First-principles data

According to GW (G0W0 from PBEsol), AlN (F-43m) (+2.25% biaxial strain in the (111) plane) has a calculated energy band gap of 4.52 eV. In the lab, unstrained AlN (zinc blende, F-43m) shows a band gap of 5.34 eV (indirect).
According to SevenNet-0 (machine-learned potential), HfTaSi4 (Pmma) has a frequency of the lowest Γ-point optical mode (negative values denote imaginary frequencies) of 37.33 cm^-1.
At the PBE+D3(BJ) level, hexagonal ordered W0.5Mo0.5Se2 (P-6m2) (ε_biax = +2% in the (0001) plane, all other strains zero) (remark: without LO-TO splitting) shows a highest optical phonon frequency at Γ of 342 cm^-1.
According to r2SCAN, monoclinic ordered InP0.5As0.25Sb0.25 (Pm) has a volume per atom of 28.7 Å^3/atom.